{"compound": "Mg substituting for Ru in amorphous Ru80P20", "system": "site-averaged", "method": "DFT-r2SCAN", "remark": "this method missed its lab check; a learned potential made the glass; other atoms move most in some hops; some hops end in hardly any well; only 2 sites gave a value; sites were chosen for an easy hop of the host's atom", "activation energy of the vacancy hop relative to Ru's own (barrier difference less binding) [eV]": -0.99}
{"compound": "Mg on Ru's site in amorphous Ru72B28", "system": "mean over sites", "method": "RPBE on r2SCAN geometries", "remark": "the same calculation in r2SCAN missed its lab check; a learned potential made the glass; some hops differ from the host atom's; only 1 site gave a value; sites were chosen for an easy hop of the host's atom", "activation energy of the vacancy hop relative to Ru's own (barrier difference less binding) [eV]": -1.52}
{"compound": "Sn substituting for Ru in amorphous Ru50Zr50", "system": "site-averaged", "method": "DFT-r2SCAN", "remark": "this method missed its lab check; a learned potential made the glass; some hops differ from the host atom's; sites were chosen for an easy hop of the host's atom", "activation energy of the vacancy hop relative to Ru's own (barrier difference less binding) [eV]": -0.15}
{"compound": "Ge on Ru's site in amorphous Ru70Ta30", "system": "mean over sites", "method": "RPBE on r2SCAN geometries", "remark": "the same calculation in r2SCAN missed its lab check; a learned potential made the glass; sites were chosen for an easy hop of the host's atom", "activation energy of the vacancy hop relative to Ru's own (barrier difference less binding) [eV]": -0.52}
{"compound": "Pt substituting for Ru in amorphous Ru50Ti50", "system": "site-averaged", "method": "RPBE on r2SCAN geometries", "remark": "the same calculation in r2SCAN missed its lab check; a learned potential made the glass; sites were chosen for an easy hop of the host's atom", "activation energy of the vacancy hop relative to Ru's own (barrier difference less binding) [eV]": -0.28}
{"compound": "Si substituting for Ru in amorphous Ru72B28", "system": "site-averaged", "method": "DFT-r2SCAN", "remark": "this method missed its lab check; a learned potential made the glass; some hops end in hardly any well; other atoms move most in some hops; some hops differ from the host atom's; sites were chosen for an easy hop of the host's atom", "activation energy of the vacancy hop relative to Ru's own (barrier difference less binding) [eV]": -0.05}